Calculated properties

Compound, Symmetry, Theory, ΔH_f [eV per atom]
Cu15O16, P-1, r2SCAN+U+rVV10, -0.75